r²SCAN run on amorphous InGaZnO4 with a low mass density of 5.53 g cm⁻³, O atom (bonded to 2 In and 1 Ga; 3.31 Å from the defect) at interstitial H (charge +1; as a hydroxyl; nearest metals In at 2.6 Å, Ga at 2.6 Å, In at 3.0 Å, Ga at 3.0 Å and Zn at 3.5 Å) (remark: such values missed their lab check; a learned potential made the glass; includes a lasting rearrangement of the glass) finished: ¹⁷O NMR quadrupolar coupling parameter C_Q = 4.77 MHz, asymmetry parameter η of the electric field gradient tensor = 0.40
r²SCAN run on amorphous In-Zn-O with In:Zn = 1:3, O atom (bonded to 2 In and 2 Zn at 1.90 to 2.22 Å), quenched sample no. 1, free of defects (remark: such values missed their lab check; a learned potential made the glass) finished: ¹⁷O NMR quadrupolar coupling parameter C_Q = 1.25 MHz, asymmetry parameter η of the electric field gradient tensor = 0.81